DFT results

Experimentally, HfO2 (phase not stated) has a smallest direct gap of 5.9 eV. With HSE06@PBE, we obtain for ferroelectric orthorhombic HfO2 a calculated smallest direct gap of 6.584 eV.
Calculations on substitutional Pb on the In site in Ga3 In1 S1 Se3 [P3m1, no. 156] (1 in 4) with PET-OMat-S+D3(BJ) (machine-learned potential) yield a substitution energy of 1.3 eV.
Calculations on the (100) surface of LiAl3 [I4/mmm] (6.1 Å film) with PW91 (remark: doubtful: it includes the strain energy of another functional's geometry) yield a surface energy of 0.9 J/m2.
Calculations on the (010) surface of ZrMo2N3 [Cmc21] (22.5 Å film) with DFT (r2SCAN) yield a mean distance to the nearest neighbour of 2.161 Å, a distance between the film's outermost nuclei of 21.34 Å and a shortest distance between two atoms of 2.096 Å.